DFT results

Si, Zn-F pair (Zn<sub>Si</sub>–F<sub>i</sub>), N↑ − N↓ equivalent to 2 μB at q = +1 and 1 μB at q = 0
functional: r²SCAN
remark: the spin is unsure; one charge would lose its carrier to a band; from an extrapolated curve; such values missed their lab check
relaxation energy (charge +1, from the geometry of charge 0): 0.05 eV
Huang Rhys factor (charge +1, from the geometry of charge 0): 4.4

monoclinic ZrO<sub>2</sub> [P2<sub>1</sub>/c], F-F pair (F<sub>O</sub>–F<sub>i</sub>), charge +1, spin 1/2, on the O site with 3 Zr at a mean 2.09 Å, about C1 symmetry, nucleus: O with 1 F at 2.09 Å and 3 Zr at 2.16 to 2.29 Å, with the most spin
functional: HSE
isotropic ¹⁷O hyperfine coupling a: -49.6 MHz
axial ¹⁷O hyperfine coupling b (A∥ = a + 2b): -122 MHz
quadrupole coupling eQVzz/h of ¹⁷O: -12.6 MHz
field-gradient asymmetry η: 0.14
net spin on the atom (in its Voronoi cell): 0.785 electrons
net s spin on the atom (in its PAW sphere): 0.012 electrons